{"compound": "Mn at the symmetric tilt GB in hcp Ru with boundary plane (11-24) and tilt axis [1-100]", "system": "sitting substitutionally on Ru positions, solute excess counted as 3.1 solute atoms per nm²", "method": "DFT-LDA", "manganese solute magnetic moment [Bohr magnetons]": 2.82}
{"compound": "Mn solute at the Ir Σ5(310)[001] STGB (fcc)", "system": "sitting substitutionally on Ir positions, solute excess counted as 1.07 solute atoms per nm²", "method": "DFT (PBEsol)", "manganese solute magnetic moment [Bohr magnetons]": 3.48}
{"compound": "Mn substituting for Ni at the Σ7 (321)[-111] symmetric tilt grain boundary in CsCl-type NiAl", "system": "1.09 solute atoms per nm²", "method": "DFT-LDA", "manganese solute magnetic moment [Bohr magnetons]": 2.75}